α-quartz SiO2(0001) with 9.7 geminal silanols per nm², reaction O-H* + SiMe3(NMe2) → O-SiMe3* + HNMe2 (first ligand exchange), 1.44 nm² cell by ωB97M-V//r2SCAN+rVV10 with a CCSD(T) cluster correction (remark: not checked against measurements) => binding energy before reaction (negative if bound) -0.70 eV, reaction energy after desorption of the gaseous product, relative to the separated reactants -0.87 eV, pre-desorption reaction energy, from separated reactants to adsorbed products -1.23 eV, product desorption energy 0.36 eV
Si(001)-(2×1):Cl at an in-plane strain of −1.5%, reaction GeH4(g) + Cl* → H* + GeH3Cl(g) (exchange with a surface group; the two bonds swap partners) at a surface Si atom, lateral cell area of 2.29 nm² by r2SCAN+rVV10 (remark: not checked against measurements) => binding energy before reaction (negative if bound) -0.14 eV, reaction energy after desorption of the gaseous product, relative to the separated reactants 0.24 eV, pre-desorption reaction energy, from separated reactants to adsorbed products 0.36 eV